First-principles data

| formula | case | method | remark | electrostatic potential offset Δφ of the upper layer relative to the lower (averaged over atomic positions) [mV] |
|---|---|---|---|---|
| parallel bilayer of boron phosphide in Ab Bc stacking | stacking written from the bottom layer up, anion sites capitalized | rev-vdW-DF2 with spin-orbit coupling | not checked against measurements | 154.1 |